Computed values

| Crystal | Space group | Case | Functional | Shortest interatomic distance from Sn in the bulk crystal (charge state 0) [angstrom] | Löwdin atomic charge on Sn in the bulk (q = 0) [e] | Defect-induced volume change upon relaxation in the bulk, charge 0 [Å³] |
|---|---|---|---|---|---|---|
| Si (elemental silicon) | Fd3̄m, #227 | Sn substituting for Si at the 30° Shockley partial, Burgers vector 1/6⟨112⟩, line along ⟨110⟩, glide plane (111), core structure: glide set, with its core atoms paired along the line, one defect per 15.4 Å of line | DFT-r2SCAN | 2.53 | 0.17 | 11.8 |